First-principles data

## orthorhombic Ti<sub>3</sub>MoSi<sub>8</sub> (#44), Mo<sub>Ti</sub><sup>0</sup> (site 2 of 2), 36-atom supercell, referenced to the pure elements
r2SCAN results
remark: doubtful: it includes the strain energy of another functional's geometry
defect formation enthalpy ΔH<sub>f</sub>: 1.50 eV

## HfO<sub>2</sub>, (100)-oriented slab, ~8 Å thick
optB88-vdW results
E<sub>vac</sub> − E<sub>CBM</sub>: 3.35 eV

## trigonal MoSSe (#164), Vac<sub>Se</sub><sup>0</sup>, 24-atom supercell, referenced to the pure elements
SCAN results
remark: doubtful: it includes the strain energy of another functional's geometry
defect formation enthalpy ΔH<sub>f</sub>: 2.72 eV

## monoclinic Al<sub>2</sub>PAs (#8), Cd<sub>Al</sub> (site 2 of 6), 1 out of 18
r2SCAN results
lattice constant a: 13.17 angstrom
unit-cell parameter b: 3.905 angstrom
c: 11.29 angstrom
⟨d⟩ from the doped site to its 4 NNs: 2.584 angstrom
change in average atomic volume: 1.083 %